First-principles data

We ran DFT-r2SCAN on interstitial Ar in WO3 (P21/c) and found that its shortest Ar–O separation, defect charge 0 is 2.52 Å.